Computed values

Compound; Case; Functional; Remark; net Bader charge of the reacting Si atom at the TS [e]; net Bader charge of the reacting O atom at the TS [e]; net Bader charge of the reacting Hf atom at the TS [e]; net Bader charge of the reacting N atom at the TS [e]
amorphous SiO2 surface with 4.1 F atoms per nm²; "reaction HfCp(NMe2)3 → Hf(C5H5)(NMe2)2* + NMe2* (opening one of the surface's Si-O bonds; HfCp(NMe2)3 = (cyclopentadienyl)tris(dimethylamido)hafnium), 1.45 nm² cell"; r2SCAN+rVV10; "one patch of a glass that a learned potential made; the slab has a lower form"; 3.30; -1.59; 2.41; -1.48